With DFT (PBEsol), we obtain for Au3Sb [Pm-3m] a volume per atom of 18.8 A^3/atom.
With PET-MAD-S 1.6 (machine-learned potential), we obtain for ordered Hg0.4Zn0.6S0.2Se0.8 [R3m] a volume per atom of 24.7 A^3/atom.
With r2SCAN+rVV10, we obtain for InB4P3Sb2 [R3m] a volume per atom of 16.7 A^3/atom.
Calculations on Lu2Ir5B4 [Fmmm] with HSEsol+SOC yield a volume per atom of 13.2 A^3/atom.